First-principles data

Li2PbPdCl8 (P-1) | r2SCAN+rVV10 shifted to the HSE06 gap | refractive index at 589 nm at 33° to the c axis: 2.45 | RI at 589 nm (vibration direction 32° from b): 2.62 | refractive index at 589 nm in a direction 30° from the a axis: 2.86
Cs4RbK3F8 (R-3m) | r2SCAN | K–F nearest-neighbor distance: 2.74 Å | Rb–F nearest-neighbor distance: 2.79 Å | Cs–F nearest-neighbor distance: 2.92 Å